Calculated properties

PBE run on D03 Fe3Si, (110) surface plane, thickness t = 7.9 Å finished: DOS within ~0.2 eV of EF = 0.916 states/eV per atom, spin polarization ratio near the Fermi energy = -32.94 %, maximum local spin moment = 2.613 Bohr magnetons
PBEsol run on ThSc3As4 in Pm-3m, neutral Sc-on-Th antisite, 32-atom cell, from the pure elements finished: defect formation energy = -0.90 eV
LDA run on W2Se3S in Cm, monoclinic, isolated sheet, 1 layer thick finished: valence band maximum below the vacuum level = 5.68 eV
PBEsol run on Ti2BC in P21/m, (010) surface, 9.1 Å film finished: ⟨dNN⟩ = 1.979 Å, slab thickness d between the centres of the outermost atoms = 7.646 Å, min. internuclear distance = 1.721 Å